Computed values

compound & symmetry & method & largest atomic moment [μB] & magnetisation [T] & size of the spin polarisation at Fermi level [%] & lead of parallel spins over the best other order [meV per magnetic atom] \\
\hline
rhombohedral Y-Mg-Ni compound Y$_{2}$MgNi$_{16}$ & R3m & r²SCAN & 0.53 & 0.34 & 69 & 34 \\